Computed values

Task: estimate the optB88-vdW//r²SCAN+rVV10 result for HfCl4 adsorbed on a full inhibitor layer of octylphosphonic acid (bound by OctPO3H2 → PC8H18O3* + ½ H2; 5.4 per nm²) on clean (110) facet of W (1.48 nm² supercell) (remark: not checked against measurements).
Answer: molecular adsorption energy (negative if bound) -0.65 eV

Q: What does transition-state theory on r²SCAN+rVV10 give for the reaction O-H* + Co(iPr-amd)2 → O-Co(iPr-amd)* + HiPr-amd (Co(iPr-amd)2 = bis(N,N'-diisopropylacetamidinato)cobalt) at a full inhibitor layer of (dimethylamino)trimethylsilane (bound by SiMe3(NMe2) + H* → SiC3H9* + C2H7N; 0.7 per nm²) on methylated amorphous SiO2 with 2.8 Si-CH3/nm² and 1.4 OH/nm² (model of SiOCH) (lateral cell area 1.45 nm², under 10 Pa of gas) (remark: not checked against measurements; its electronic state is in doubt; one patch of a glass that a learned potential made; the slab may have a lower form; with estimated vibrations)?
A: The kB T² d ln k_des/dT for the gaseous product at 250 °C is 0.92 eV, the log10 of the frequency factor for desorption of the gaseous product in s⁻¹ at 250 °C is 19.5 and the decadic logarithm of the rate constant for release of the gaseous product from the surface in s⁻¹ at 250 °C is 10.7.

Task: estimate the transition-state theory on optB88-vdW//r²SCAN+rVV10 result for the reaction [C8H17S]* + MoO2Cl2 → Cl* + [C8H17S]MoO2Cl* at a full inhibitor layer of 1-octanethiol (bound by OctSH → C8H17S* + ½ H2; 5.6 per nm²), less one molecule per cell, on pristine TiN(100) (lateral cell area 1.78 nm², under 10 Pa of gas) (remark: not checked against measurements; from a constrained structure, not a true saddle; the reference layer relaxed to a lower form; the top may be a constrained point on the way into the layer; the top of the way in, as none of the reaction's own was located; with estimated vibrations).
Answer: Ea(from adsorbed state, 400 °C) in the Arrhenius rate law 0.56 eV, common logarithm of the forward reaction rate coefficient (per second, from the adsorbed state) at 400 °C 8.0 and log10 of the reactive uptake coefficient at 400 °C -5.3

Q: What does optB88-vdW//r²SCAN+rVV10 give for bis(cyclopentadienyl)dimethylhafnium adsorbed on a full inhibitor layer of bis(dimethylamino)dimethylsilane (bound by SiMe2(NMe2)2 → SiC6H17N2* + ½ H2; 1.9 per nm²), less one molecule per cell, on clean (0001) facet of Ru (1.57 nm² supercell) (remark: not checked against measurements)?
A: The molecular adsorption energy (negative if bound) is -1.22 eV.

Task: estimate the transition-state theory on rev-vdW-DF2//r²SCAN+rVV10 result for (2,4-dimethylpentadienyl)(ethylcyclopentadienyl)ruthenium adsorbed on a full inhibitor layer of butanethiol (bound by BuSH → C4H9S* + ½ H2; 6.1 per nm²) on clean (111) facet of Cu (lateral cell area 1.48 nm², under 10 Pa of gas) (remark: not checked against measurements; with estimated vibrations).
Answer: log10(θ) at adsorption-desorption equilibrium for the intact molecule, 250 °C, reactions ignored -12.0

Task: estimate the transition-state theory on optB88-vdW//r²SCAN+rVV10 result for the reaction Ru(tmm)(CO)3 → C7H5O3Ru* + H* (by C-H scission, and then H2O leaves to the gas; Ru(tmm)(CO)3 = tricarbonyl(trimethylenemethane)ruthenium) at a full inhibitor layer of 3-hexyne (bound by hexyne + H* → C6H11*; 2.8 per nm²), less one molecule per cell, on w-CoO(0001) with a bridging OH density of 5.7 × 10¹⁴ cm⁻² (Co native oxide model) (lateral cell area 1.40 nm², under 10 Pa of gas) (remark: not checked against measurements; from a constrained structure, not a true saddle; the highest top is that of the by-product's leaving; the true top may be higher; this method nearly closes the oxide's gap; with estimated vibrations).
Answer: log10(net TOF / s⁻¹) at 150 °C, without competing reactions -13.1, log10(net TOF / s⁻¹) at 250 °C, without competing reactions -10.8 and log10(net TOF / s⁻¹) at 350 °C, without competing reactions -9.1

Task: estimate the transition-state theory on rev-vdW-DF2//r²SCAN+rVV10 result for the reaction Hf(MeCp)2Me(OMe) → Hf(MeCp)2(OMe)* + Me* (Hf(MeCp)2Me(OMe) = methoxo(methyl)bis(methylcyclopentadienyl)hafnium) on clean TiSi2(001) with the C54 structure (lateral cell area 1.57 nm², under 10 Pa of gas) (remark: this method missed its lab check on sticking probabilities; a lower, reacted state exists; the saddle may be that of another motion; the slab has a lower form; with estimated vibrations).
Answer: common logarithm of the forward reaction rate coefficient (per second, from the adsorbed state) at 250 °C 9.8

Q: What does r²SCAN+rVV10 give for the reaction Si(OH)(OtBu)3 → Si(OtBu)3* + OH* (Si(OH)(OtBu)3 = tris(tert-butoxy)(hydroxy)silane) at a full inhibitor layer of butanethiol (bound by BuSH → C4H9S* + ½ H2; 5.9 per nm²), less one molecule per cell, on clean (110) facet of Mo (1.54 nm² supercell) (remark: not checked against measurements; a structure isn't fully relaxed; a surface atom is drawn up, over an unknown barrier; from a constrained structure, not a true saddle)?
A: The ETS relative to the separated reactants is 6.91 eV, the activation barrier from the adsorbed state is 7.68 eV and the inhibitor-induced shift in transition-state energy (inhibited minus uninhibited surface, each at its best site) is 8.81 eV.

Q: What does optB88-vdW//r²SCAN+rVV10 give for tetrakis(ethylmethylamido)hafnium adsorbed on distorted bare cubic TaN(100) surface (1.54 nm² supercell) (remark: not checked against measurements; a structure isn't fully relaxed; its electronic state is in doubt; the ideal slab's distortion is peculiar to this cell)?
A: The molecular adsorption energy (negative if bound) is -3.44 eV.

Task: estimate the r²SCAN+rVV10 result for the reaction O-H* + HfCl4 → O-HfCl3* + HCl at a full inhibitor layer of dichlorodimethylsilane (bound by SiMe2Cl2 + H* → SiC2H6Cl* + HCl; 3.3 per nm²) on amorphous HfO2 with 6.7 OH per nm² (1.19 nm² cell) (remark: one patch of a glass that a learned potential made).
Answer: reacting H-Cl distance at the transition state 1.41 Å, reacting Hf-O distance at the transition state 2.11 Å, rTS(O–H), shortest of 3 reacting contacts 1.00 Å, TS O–H distance (reacting, longest of 3) 3.18 Å and reacting Hf-Cl distance at the transition state 2.65 Å

Q: What does rev-vdW-DF2//r²SCAN+rVV10 give for the reaction RuCp2 → C10H9Ru* + H* (by C-H scission; RuCp2 = bis(cyclopentadienyl)ruthenium) on pristine TiC(100) (1.21 nm² supercell) (remark: r2SCAN+rVV10 missed its lab check on barriers)?
A: The activation barrier from the adsorbed state is 0.97 eV and the ETS relative to the separated reactants is 0.39 eV.

Q: What does r²SCAN+rVV10 give for the reaction Ru(cymene)(chd) → C16H21Ru* + H* (by C-H scission, and then H2O leaves to the gas, taking the surface's OH with it; Ru(cymene)(chd) = (1,3-cyclohexadiene)(p-cymene)ruthenium) on Cu2O(100) with 5.6 bridging OH per nm² (a model of copper's native oxide) (1.43 nm² cell)?
A: The dTS(H–O) of the bond formed in the reaction is 1.26 Å, the dTS(C–Cu) of the bond formed in the reaction is 1.94 Å, the dTS(C–H) of the bond cleaved in the reaction is 1.42 Å, the TS imaginary frequency (lower bound) is 1107 1/cm and the ΔE_ZPE of the transition state with respect to the isolated reactants is -0.17 eV.

Task: estimate the transition-state theory on optB88-vdW//r²SCAN+rVV10 result for the reaction O-H* + MoF6 → O-MoF5* + HF at a full inhibitor layer of acetic acid (bound by AcOH + OH* → C2H3O2* + H2O; 5.4 per nm²) on amorphous Al2O3 with 7.2 OH/nm² (lateral cell area 1.11 nm², under 10 Pa of gas) (remark: not checked against measurements; from a constrained structure, not a true saddle; its electronic state is in doubt; one patch of a glass that a learned potential made; the constraint may raise the top; the inhibitors move aside, over an unknown barrier; the reference layer relaxed to a lower form; the slab has a lower form; the true top may be higher; with estimated vibrations).
Answer: log10(net TOF / s⁻¹) at 250 °C, without competing reactions -23.4, log10(net TOF / s⁻¹) at 400 °C, without competing reactions -18.4 and log10(net TOF / s⁻¹) at 550 °C, without competing reactions -15.1

Q: What does rev-vdW-DF2//r²SCAN+rVV10 give for the reaction N-H* + HfCl4 → N-HfCl3* + HCl on NH2/H-terminated Si(100)-(2×1) (one of each per dimer, all NH2 on the same side of the dimer row) (1.18 nm² supercell) (remark: not checked against measurements; the adsorbed by-product has given its proton to another atom)?
A: The reaction energy from the separated reactants to the adsorbed products is -0.65 eV and the gaseous product desorption energy is 1.12 eV.

Q: What does rev-vdW-DF2//r²SCAN+rVV10 give for the reaction Mo(C6H6)(C6H6·H)* + H2 → MoH(C6H6)* + C6H6·H2 on β-Si3N4(0001) with 6.0 OH and 6.0 NH per nm², carrying the product of O-H* + Mo(C6H6)2 → O-Mo(C6H6)(C6H6·H)* (1.50 nm² cell) (remark: not checked against measurements; the slab has a lower form)?
A: The reaction energy from the separated reactants to the adsorbed products is 0.36 eV, the reaction energy including product desorption, relative to the separated reactants is 0.72 eV and the gaseous product desorption energy is 0.36 eV.

Q: What does r²SCAN+rVV10 give for the reaction MoOF3* + H2 → MoHOF2* + HF on non-crystalline Ta2O5 with 4.7 OH nm⁻², on which O-H* + MoOF4 → O-MoOF3* + HF has taken place (1.27 nm² supercell) (remark: an unconfirmed saddle; one patch of a glass that a learned potential made; the precursor's own reaction is doubtful; the slab has a lower form)?
A: The dTS(H–F) of the bond formed in the reaction is 1.27 Å, the dTS(Mo–H) of the bond formed in the reaction is 1.91 Å, the transition-state distance of the cleaved H-H bond is 0.87 Å, the dTS(Mo–F) of the bond cleaved in the reaction is 3.53 Å and the TS imaginary frequency (lower bound) is 273 1/cm.

Task: estimate the transition-state theory on HSE06-D3(BJ)//r²SCAN+rVV10 result for the reaction Ru(dmbd)(CO)2* + H2 → Ru(dmbd)(CO)2(H2) (which leaves the surface) on amorphous MoO3 with 4.1 OH per nm² (a model of molybdenum's native oxide), carrying the product of Ru(dmbd)(CO)3 → Ru(dmbd)(CO)2* + CO (lateral cell area 1.46 nm², under 10 Pa of gas) (remark: not checked against measurements; a lower path may exist; a spin crossing wasn't calculated; no saddle was found; one patch of a glass that a learned potential made; the precursor's own reaction is doubtful).
Answer: log10 of the reactive uptake coefficient at 250 °C -8.2

Task: estimate the r²SCAN+rVV10 result for the reaction Mo(NMe2)3* + H2 → MoH(NMe2)2* + HNMe2 on AlN(0001), with NH2 on three in four of the top Al atoms and NH3 on the rest, carrying the product of N-H* + Mo(NMe2)4 → N-Mo(NMe2)3* + HNMe2 (1.00 nm² supercell) (remark: not checked against measurements; the gaseous product is hardly bound there; the polar slab has an unscreened field; the precursor's own reaction is doubtful; the reference surface relaxed to a lower form).
Answer: reaction energy from the separated reactants to the adsorbed products 0.55 eV